Simulation summary

Calculations on Li2Br3O4Cl (space group P1) with r2SCAN+rVV10 yield a lowest optical vibration at Γ of 58 cm⁻¹ and a highest vibration at Γ, with the longitudinal shift of 889 cm⁻¹.
Calculations on Ta2YH6 (space group I4/mmm) with PBEsol yield a lowest optical vibration at Γ of 118 cm⁻¹, a highest vibration at Γ, without the longitudinal shift of 1430 cm⁻¹ and a frequency of H in step with its own copies of 1216 cm⁻¹.
With r2SCAN+rVV10, we obtain for cubic WSnO4 a lowest optical vibration at Γ of 57 cm⁻¹, a highest vibration at Γ, with the longitudinal shift of 973 cm⁻¹ and a least principal static permittivity of 15.36.
Calculations on Zn2(NO3)Cl3 (space group C2) with r2SCAN+rVV10 yield a lowest optical vibration at Γ of 53 cm⁻¹, a highest vibration at Γ, with the longitudinal shift of 1488 cm⁻¹ and a mean frequency of the polar vibrations of 87 cm⁻¹.
With r2SCAN+rVV10, we obtain for Ga2La (space group P6/mmm) a lowest optical vibration at Γ of 67 cm⁻¹ and a highest vibration at Γ, without the longitudinal shift of 250 cm⁻¹.
Calculations on Tl2Pb(SeO4)2 (space group R-3m) with r2SCAN+rVV10 yield a lowest optical vibration at Γ of -26 cm⁻¹ and a highest vibration at Γ, with the longitudinal shift of 901 cm⁻¹.
Calculations on BaN2 (space group C2/c) with r2SCAN+D3 yield a lowest optical vibration at Γ of 91 cm⁻¹ and a highest vibration at Γ, without the longitudinal shift of 1613 cm⁻¹.
Calculations on Hg3Tl2SeS3 (space group Cc) with r2SCAN+rVV10 yield a lowest optical vibration at Γ of 20 cm⁻¹ and a highest vibration at Γ, with the longitudinal shift of 349 cm⁻¹.
With r2SCAN+rVV10, we obtain for Li3AlF6 (space group Pna21) a lowest optical vibration at Γ of 86 cm⁻¹ and a highest vibration at Γ, with the longitudinal shift of 743 cm⁻¹.
Calculations on Ga2AgO4H (space group R-3m) with r2SCAN+rVV10 yield a lowest optical vibration at Γ of 39 cm⁻¹, a highest vibration at Γ, with the longitudinal shift of 1905 cm⁻¹ and a mean frequency of the polar vibrations of 312 cm⁻¹.
With r2SCAN+rVV10, we obtain for Pt2RbSe3 (space group R-3m) a lowest optical vibration at Γ of 44 cm⁻¹ and a highest vibration at Γ, with the longitudinal shift of 232 cm⁻¹.
With r2SCAN+rVV10, we obtain for TiCu4S4 (space group I-42m) a lowest optical vibration at Γ of 77 cm⁻¹, a highest vibration at Γ, with the longitudinal shift of 462 cm⁻¹ and a polar coupling factor 1/ε∞ − 1/ε0 of 0.0092.
Calculations on InBr (space group Cmcm) with r2SCAN+rVV10 yield a lowest optical vibration at Γ of 22 cm⁻¹, a highest vibration at Γ, with the longitudinal shift of 141 cm⁻¹ and a mean frequency of the polar vibrations of 44 cm⁻¹.
With r2SCAN+rVV10, we obtain for BiSb3O6 (space group P-1) a lowest optical vibration at Γ of 31 cm⁻¹ and a highest vibration at Γ, with the longitudinal shift of 696 cm⁻¹.
Calculations on LiKSiF6 (space group P312) with r2SCAN+rVV10 yield a lowest optical vibration at Γ of 96 cm⁻¹ and a highest vibration at Γ, with the longitudinal shift of 845 cm⁻¹.
With r2SCAN+rVV10, we obtain for wurtzite-stannite CdCu2GeS4 a lowest optical vibration at Γ of 47 cm⁻¹ and a highest vibration at Γ, with the longitudinal shift of 402 cm⁻¹.